Computed values

Calculations on fergusonite yttrium niobate(010) surface [C2/c] (16.4 Å thick film) with GGA-PBEsol yield an ionisation energy of 7.12 eV. With r²SCAN, we obtain for polar orthorhombic zirconia(100) surface (10.5 Å thick film) an ionisation energy of 7.63 eV.